Sn3As4 [P63/m, #176]
functional: LDA
electronic density of states near the Fermi level (within about 0.4 eV): 0.295 states/eV per atom

PbZnSSe [Pmm2, #25]
functional: PBE
remark: doubtful: the gap is so narrow that the bands may be crossed or inverted
computed minimum direct band gap: 0.550 eV